Calculated properties

formula	symmetry	case	theory	remark	result
alpha-AgGaO<sub>2</sub>	R-3m	+1% strain applied along the [11-20] axis	PET-OMAD-S (machine-learned potential)	-	strain-induced change in total energy 0.685 meV per atom; tension-positive uniaxial stress 1.845 GPa
rhombohedral GaInSSe	R3m	-3% (0001) biaxial strain, out-of-plane dimension fixed	r²SCAN+D3(BJ)	-	strain-induced change in total energy 18.15 meV per atom; ⟨σ<sub>∥</sub>⟩ (tension positive) -4.028 GPa
tetragonal PbS<sub>2</sub>	I4/mcm	uniaxial [100] strain of +3.6%, laterally clamped	r²SCAN+SOC	-	strain-induced change in total energy 6.945 meV per atom; tension-positive uniaxial stress 2.478 GPa
Ge2Sn4Se5Te	P3m1	-0.5% biaxial strain in the (11-20) plane	TPSS	-	strain-induced change in total energy 0.336 meV per atom; ⟨σ<sub>∥</sub>⟩ (tension positive) -0.406 GPa
trigonal Cd<sub>4</sub>Hg<sub>2</sub>STe<sub>5</sub>	P3m1	+2% (0001) biaxial strain, out-of-plane dimension fixed	r2SCAN meta-GGA	-	strain-induced change in total energy 7.466 meV per atom; ⟨σ<sub>∥</sub>⟩ (tension positive) 1.716 GPa
orthorhombic FGeLaN<sub>2</sub>	Cmcm	-1.6% strain applied along the [100] axis	PBEsol+D3	-	strain-induced change in total energy 1.467 meV per atom; tension-positive uniaxial stress -1.924 GPa
monoclinic Cu<sub>2</sub>GaInSe<sub>2</sub>Te<sub>2</sub>	C2	+3% (001) biaxial strain	PET-OMAD-S (machine-learned potential)	-	strain-induced change in total energy 14.01 meV per atom; ⟨σ<sub>∥</sub>⟩ (tension positive) 2.863 GPa
famatinite (Cu<sub>3</sub>S<sub>4</sub>Sb)	-	uniaxial [100] strain of +2%, laterally clamped	SevenNet-l3i5 (machine-learned potential)	-	strain-induced change in total energy 2.019 meV per atom; tension-positive uniaxial stress 1.621 GPa
CsRb2MgBr5	Immm	+1.5% biaxial strain in the (100) plane, other dimensions held	PET-MAD-S 1.6+D3(BJ) (machine-learned potential)	-	strain-induced change in total energy 2.090 meV per atom; ⟨σ<sub>∥</sub>⟩ (tension positive) 0.593 GPa
monoclinic In<sub>4</sub>Sn	C2/m	-1.5% (001) biaxial strain	r2SCAN meta-GGA	doubtful	strain-induced change in total energy 3.410 meV per atom
wurtzite SeZn	P6<sub>3</sub>mc	-4.5% (10-10) biaxial strain, out-of-plane dimension fixed	r2SCAN meta-GGA	-	strain-induced change in total energy 48.66 meV per atom; ⟨σ<sub>∥</sub>⟩ (tension positive) -8.360 GPa
1T-PtTe<sub>2</sub>	-	-1% strain applied along the [11-20] axis	PET-OMat-S (machine-learned potential)	-	strain-induced change in total energy 0.757 meV per atom; tension-positive uniaxial stress -0.957 GPa